First-principles data

Within PBEsol on rescaled r2SCAN geometries, the Ti-B pair (Ti on Al's site and interstitial B) in Al [Fm-3m] (108-site supercell) (remark: not checked against measurements; takes r2SCAN's k-mesh correction, which is too large for this functional; the interaction reaches far, so further shells and periodic images may matter; only an order of magnitude, with no vibrational entropy) is found to have a log10 of the equilibrium association constant K = [XY]/([X][Y]) in dilute solution at 100 °C (pair and free-solute concentrations per host atom) of 4.2 and a log10 of the equilibrium association constant K = [XY]/([X][Y]) in dilute solution at 400 °C (pair and free-solute concentrations per host atom) of 2.7.